First-principles data

## cubic Li₂PtGa (space group F-43m)
r²SCAN results
density: 8.51 g/cc
signed distance to the hull of all other phases (positive above): -46 meV/atom
E_coh: 3.61 eV/atom
electronic density of states at the Fermi level N(EF): 0.33 per eV per atom

## tetragonal HgIn₂SnP₄ (space group I-4)
GGA-PBEsol results
density: 5.54 g/cc
signed distance to the hull of all other phases (positive above): 36 meV/atom
electronic density of states at the Fermi level N(EF): 0.00 per eV per atom

## NaMg3Pt2Ga2 (space group P3m1)
r²SCAN results
density: 7.06 g/cc
signed distance to the hull of all other phases (positive above): 54 meV/atom
E_coh: 3.50 eV/atom
electronic density of states at the Fermi level N(EF): 0.44 per eV per atom

## monoclinic Zn₉Se₈Cl₂ (space group Pm)
r²SCAN+rVV10 results
density: 4.90 g/cc
signed distance to the hull of all other phases (positive above): 34 meV/atom
E_coh: 2.96 eV/atom

## cubic Tl₂SiF₆ (space group Fm-3m)
r²SCAN results
density: 6.08 g/cc
signed distance to the hull of all other phases (positive above): -53 meV/atom
E_coh: 4.44 eV/atom
observed: density 5.72 g/cm³

## trigonal Sc₃Mg₂B₄F (space group P3m1), spin-paired calculation
r²SCAN results
density: 3.00 g/cc
E_coh: 5.18 eV/atom
electronic density of states at the Fermi level N(EF): 0.406 per eV per atom

## MgTi3N (space group Pm-3m)
r²SCAN results
density: 4.14 g/cc
signed distance to the hull of all other phases (positive above): 97 meV/atom
E_coh: 4.89 eV/atom
electronic density of states at the Fermi level N(EF): 0.59 per eV per atom

## rhombohedral RbSbTeSe (space group R3m)
r²SCAN+rVV10 results
density: 5.13 g/cc
signed distance to the hull of all other phases (positive above): 24 meV/atom
E_coh: 2.90 eV/atom

## TlRh2O4 (space group Pnma)
r²SCAN results
density: 9.53 g/cc
signed distance to the hull of all other phases (positive above): 93 meV/atom
E_coh: 4.29 eV/atom
electronic density of states at the Fermi level N(EF): 0.30 per eV per atom

## cubic Rh₅Cu₃Be₈ (space group Pm-3m)
r²SCAN results
density: 7.91 g/cc
signed distance to the hull of all other phases (positive above): 18 meV/atom
E_coh: 4.86 eV/atom
electronic density of states at the Fermi level N(EF): 0.20 per eV per atom

## cubic Bi₄Si₃Se₁₂ (space group I-43d)
r²SCAN results
density: 5.53 g/cc
signed distance to the hull of all other phases (positive above): 180 meV/atom
E_coh: 3.11 eV/atom

## monoclinic LiSr₆La₂V₃O₁₆ (space group Cm)
r²SCAN+U results
density: 5.46 g/cc
signed distance to the hull of all other phases (positive above): 17 meV/atom

## zinc-blende GaAs (space group F-43m)
r²SCAN+rVV10 results
density: 5.34 g/cc
signed distance to the hull of all other phases (positive above): -441 meV/atom
E_coh: 3.49 eV/atom
observed: density 5.3 g/cm³ (298 K), cohesive energy 3.26 eV per atom (printed per chemical bond, four bonds per atom pair)

## La2RuIr3 (space group P-3m1)
r²SCAN+rVV10 results
density: 14.07 g/cc
signed distance to the hull of all other phases (positive above): 30 meV/atom
E_coh: 6.93 eV/atom
electronic density of states at the Fermi level N(EF): 0.74 per eV per atom

## rhombohedral Hf₃Zr₂Hg₂C₂N₂ (space group R-3m)
r²SCAN results
density: 11.91 g/cc
E_coh: 6.29 eV/atom
electronic density of states at the Fermi level N(EF): 0.183 per eV per atom

## monoclinic ZnInGa₂As₃Te (space group Pc)
r²SCAN+rVV10 results
density: 5.54 g/cc
signed distance to the hull of all other phases (positive above): 24 meV/atom
E_coh: 3.18 eV/atom